Simulation summary

optPBE-vdW run on trigonal RbZnInCl₆ in P312, No. 149, cell parameters taken from CsZnInCl₆ finished: C33 = 14.26 GPa, C44 = 4.89 GPa, ν (Hill average) = 0.305, polycrystalline P-wave velocity = 2.831 km/s, isotropic aggregate V_S = 1.500 km/s, Debye temperature derived from elastic moduli = 157.0 K
PBEsol run on tetragonal Na₂O in P4₂/mnm, No. 136 finished: C33 = 93.87 GPa, C44 = 25.64 GPa, ν (Hill average) = 0.294
rVV10 run on rhombohedral Cu₂RhI₆ in R3̄, No. 148 finished: C33 = 28.26 GPa, C44 = 3.76 GPa, ν (Hill average) = 0.422
PBEsol run on V2NbIr3 in P4/mmm finished: C33 = 449.8 GPa, C44 = 159.1 GPa, ν (Hill average) = 0.309, polycrystalline P-wave velocity = 5.551 km/s, isotropic aggregate V_S = 2.917 km/s, Debye temperature derived from elastic moduli = 401.7 K
HSE06 run on tetragonal VIr₄Pd₃ in I4/mmm, No. 139 finished: C33 = 420.7 GPa, C44 = 162.6 GPa, ν (Hill average) = 0.285, polycrystalline P-wave velocity = 5.340 km/s, isotropic aggregate V_S = 2.927 km/s, Debye temperature derived from elastic moduli = 402.7 K
PBEsol run on trigonal CoNi₂Sn₃ in P3̄m1, No. 164 finished: C33 = 156.1 GPa, C44 = 26.67 GPa, ν (Hill average) = 0.428, polycrystalline P-wave velocity = 4.074 km/s, isotropic aggregate V_S = 1.446 km/s, Debye temperature derived from elastic moduli = 197.1 K
HSE06 run on hexagonal Y₂CuAgO₄ in P6̄m2, No. 187 finished: C33 = 272.8 GPa, C44 = 13.08 GPa, ν (Hill average) = 0.363
HSE06 run on tetragonal Ca₂MgZnN in P4/mmm, No. 123 finished: C33 = 108.2 GPa, C44 = 45.09 GPa, ν (Hill average) = 0.219, polycrystalline P-wave velocity = 5.979 km/s, isotropic aggregate V_S = 3.588 km/s, Debye temperature derived from elastic moduli = 430.2 K
rVV10 run on tetragonal CSe₂ in P4₂/mnm, No. 136 finished: C33 = 10.85 GPa, C44 = 3.19 GPa
PBEsol run on SrCdSSe in R3m finished: C33 = 86.09 GPa, C44 = 24.21 GPa, ν (Hill average) = 0.338, polycrystalline P-wave velocity = 4.096 km/s, isotropic aggregate V_S = 2.024 km/s, Debye temperature derived from elastic moduli = 233.2 K
PBEsol run on tetragonal Zn₃BeN₂O in P4/mmm, No. 123 finished: C33 = 267.0 GPa, C44 = 30.69 GPa, ν (Hill average) = 0.368, polycrystalline P-wave velocity = 5.994 km/s, isotropic aggregate V_S = 2.742 km/s, Debye temperature derived from elastic moduli = 426.7 K
r2SCAN run on trigonal Cd₄S₂SeTe in P3m1, No. 156 finished: C33 = 83.77 GPa, C44 = 12.78 GPa, ν (Hill average) = 0.366, polycrystalline P-wave velocity = 3.714 km/s, isotropic aggregate V_S = 1.707 km/s, Debye temperature derived from elastic moduli = 187.7 K
r2SCAN run on Nb4Ni3 in P6/mmm finished: C33 = 405.9 GPa, C44 = 86.44 GPa, ν (Hill average) = 0.274, polycrystalline P-wave velocity = 6.298 km/s, isotropic aggregate V_S = 3.513 km/s, Debye temperature derived from elastic moduli = 476.3 K
PBEsol run on Ti4Mo3 in R-3m finished: C33 = 209.0 GPa, C44 = 49.19 GPa, ν (Hill average) = 0.393, polycrystalline P-wave velocity = 5.610 km/s, isotropic aggregate V_S = 2.355 km/s, Debye temperature derived from elastic moduli = 317.4 K
PBEsol run on W3Si2 in P4/mbm, on the lattice of Nb3Si2 finished: C33 = 194.7 GPa, C44 = 110.1 GPa, ν (Hill average) = 0.343, polycrystalline P-wave velocity = 4.372 km/s, isotropic aggregate V_S = 2.137 km/s, Debye temperature derived from elastic moduli = 285.9 K
PBEsol run on trigonal Ba₂CaSe₃ in P3̄m1, No. 164, cell parameters taken from Ba₂CaS₃ finished: C33 = 93.21 GPa, C44 = 52.30 GPa, ν (Hill average) = 0.310, polycrystalline P-wave velocity = 4.469 km/s, isotropic aggregate V_S = 2.346 km/s, Debye temperature derived from elastic moduli = 255.9 K